Computed values

Calculations on the gas-phase encounter complex of C6H5NH2 and Si(OCH3)(OSiH3)3 leading to CH3OH and Si(OSiH3)3(NHC6H5) (singlet; second reactant: a molecular model of a methoxy group; surface modeled: silica) with ωB97X-D3(BJ) yield a length of the H–N bond that is cleaved in the reaction of 1.01 Å, a Mayer bond index of the H-N bond that the reaction cleaves of 0.95, a length of the Si–O bond that is cleaved in the reaction of 1.63 Å, a Mayer bond index of the Si-O bond that the reaction cleaves of 1.21, a H-O internuclear distance for the bond formed in going from reactants to products of 2.26 Å and a MBO(H–O) for the bond formed during the reaction of 0.00. Calculations on a single gas-phase pair of neutral Mo and In atoms (lowest-energy state found, classical scattering from the repulsive branch, as a function of c.m. collision energy) with scalar-relativistic ωB97M-V (remark: not checked against measurements) yield a MTCS at 100 eV of 5.26 Å², a MTCS at 300 eV of 3.28 Å², a MTCS at 1000 eV of 1.85 Å² and a MTCS at 3000 eV of 1.01 Å². With optB88-vdW//rev-vdW-DF2, we obtain for the cyclo[BBB](ad) → BBB(ad) isomerization at the Mo(110) surface (remark: the same calculation in rev-vdW-DF2 missed its lab check) a forward activation barrier from the adsorbed reactant of 0.09 eV. With PBE0-D3(BJ)//ωB97X-D3(BJ), we obtain for the gas-phase dissociation CoMe(CO)2 → CoMe(CO) + CO (remark: not checked against measurements) a bond dissociation energy at 0 K of 0.95 eV. With scalar-relativistic Hartree-Fock, we obtain for a single gas-phase pair of neutral F and Kr atoms (lowest state found, E(AB) − E(A) − E(B)) (remark: not checked against measurements) a pair potential V(r) at r = 1 Å of 50.35 eV, a pair potential V(r) at r = 1.1 Å of 31.53 eV, a pair potential V(r) at r = 1.2 Å of 20.51 eV, a pair potential V(r) at r = 1.3 Å of 13.85 eV, a pair potential V(r) at r = 1.4 Å of 9.657 eV and a pair potential V(r) at r = 1.5 Å of 6.888 eV. Calculations on cyclo[CH(SiH3)CHCHCHCH] adsorbed on Si-terminated C49-TiSi2(021) (axes a < c < b) with rev-vdW-DF2 (remark: this method missed its lab check) yield an E_ads (negative if bound) of -1.74 eV and a formation energy referenced to gas-phase SiH4, CH4 and H2 of 4.26 eV. With HSE06 ΔSCF on r²SCAN geometries, we obtain for N on O's site next to a vacancy of O in cubic Sc2O3 [Ia-3] (charge -1, atom: N with 4 Sc at 2.05 to 2.10 Å, part of the defect) (remark: such values missed their lab check) a N 1s binding energy minus that of nitrogen substituting for oxygen in charge state -1 of 0.00 eV. Calculations on bare θ-TaN(0001), ending in Ta with rev-vdW-DF2 yield an electron work function of 5.22 eV. Calculations on the saddle point for the gas-phase WCl5 + Zn(C2H5)2 → W(C2H5)Cl4 + Zn(C2H5)Cl ligand-exchange reaction (doublet reaction channel) with ωB97X-D3(BJ) yield a W-Cl distance (breaking bond) of 2.32 Å, a Mayer bond order for the W-Cl bond being cleaved of 1.02, a Zn-C distance (breaking bond) of 1.97 Å, a Mayer bond order for the Zn-C bond being cleaved of 0.94, a W-C distance (forming bond) of 3.71 Å and a W–C Mayer bond order (forming bond) of 0.05. Calculations on the reaction H2O* + F* → HF* + OH* on Ru(0001) with harmonic transition-state theory on RPBE//rev-vdW-DF2 (remark: a lower minimum lies just before the saddle) yield a log10(kf/s⁻¹) at 200 °C, per site at unit coverages of 9.7, a log10(kf/s⁻¹) at 300 °C, per site at unit coverages of 10.2 and a log10(kf/s⁻¹) at 400 °C, per site at unit coverages of 10.6. Calculations on the Mg⁺ + Br + 2e⁻ channel of gas-phase MgBr electron ionization with PBE0-D3(BJ)//ωB97X-D3(BJ) (remark: not checked against measurements) yield a thermochemical reaction threshold ΔE(0 K) of 10.30 eV. With GGA-PBEsol, we obtain for Ni2SnZr2 [P4/mbm, tetragonal] (relaxed using the r2SCAN functional) an a-axis ρ₀λ figure of merit in the constant-mean-free-path approximation of 30.8 ×10⁻¹⁶ Ω m², a c-axis ρ₀λ figure of merit in the constant-mean-free-path approximation of 8.28 ×10⁻¹⁶ Ω m² and a ρλ product (constant mean free path, from the direction-averaged conductivity) of 16.2 ×10⁻¹⁶ Ω m². Calculations on LuRhIn [Pnma] (r2SCAN structure, axes b < a < c) with LAK + Boltzmann transport with a constant mean free path (remark: the same calculation in r2SCAN missed its lab check; so anisotropic that a polycrystal's value can lie far from the mean) yield a low-field Hall coefficient R0 for H ∥ a at T = 295 K of 4.29 ×10⁻¹⁰ m³/C, an ordinary RH (B ∥ b, B → 0, 295 K) of 2.60 ×10⁻¹⁰ m³/C, an initial slope dρ_H/dB of the ordinary Hall resistivity at 295 K for B ∥ c (negative if electron-like) of 2.52 ×10⁻¹⁰ m³/C and a 295 K ordinary Hall coeff. (low field, avg. over directions, − for electrons, + for holes) of 3.13 ×10⁻¹⁰ m³/C. With r²SCAN, we obtain for an interstitial Ga atom in borosilicate glass with a B:Si ratio of 4:15 (total cell charge 0, mean over cells of the lowest-energy site) (remark: the glass is a bond-switching model) a net atomic charge of Ga from Bader analysis of 0.38 e and a total magnetic moment of 1 μB. Calculations on tetrakis(dimethylamido)hafnium adsorbed on a full inhibitor layer of trichloro(propyl)silane (bound by Si(nPr)Cl3 + H* → SiC3H7Cl2* + HCl; 2.6 per nm²) on amorphous Si3N4 with 4.3×10¹⁴ cm⁻² NH2 and 4.3×10¹⁴ cm⁻² NH (cell footprint 1.16 nm²) with r²SCAN+rVV10 (remark: one patch of a glass that a learned potential made; the slab has a lower form) yield a d(H_mol···Cl_inh), shortest of 2.69 Å, a Δz of the precursor's Hf from the undisturbed layer's top heavy atom, positive above it of 1.5 Å and a total Bader charge of the adsorbed molecule of 0.01 e. Calculations on an O atom (bonded to 4 In; 3.27 Å from the defect) at interstitial H (charge -1; as a hydroxyl; nearest metals In at 2.3 Å, In at 2.5 Å, Zn at 2.5 Å, In at 2.6 Å and In at 2.8 Å) in amorphous In-Ga-Zn oxide (In:Ga:Zn = 4:2:3) with r²SCAN (remark: such values missed their lab check; a learned potential made the glass; metals trap two of the electrons, and in HSE06 such forms are almost never as stable as charge +1) yield a ¹⁷O quadrupolar coupling constant C_Q of -1.85 MHz and a quadrupole asymmetry parameter η of 0.29.